hexagonal PtB3 (No. 187) by HSE06 hybrid DFT => density of states within about 0.2 eV of the Fermi level 0.252 states/eV per atom, mean Fermi velocity 6.740 10⁵ m/s